DFT results

Within r²SCAN+rVV10, the reaction Si-CH3 + H2S → Si-SH + CH4 of one molecule with one Si-CH3 bond in Si30C10O55H30 supercell representing OSG (SiCOH) with 1 terminal methyl per 3 Si (one site picked for a low-lying TS, d(Si–C) = 1.84 Å, attacked Si bound to 3 O + 1 C, leaving C to 3 H + 1 Si, ∠Si–C–X = 111°, 111°, 111°) (remark: this method missed its lab check on reaction energies; the glass is a bond-switching model) is found to have a free energy change of the reaction at 25 °C with the by-product evolved as gas and every gaseous species at 1 bar of -0.52 eV, a free energy change of the reaction at 400 °C with the by-product evolved as gas and every gaseous species at 1 bar of -0.45 eV and a free energy change of the reaction at 900 °C with the by-product evolved as gas and every gaseous species at 1 bar of -0.35 eV.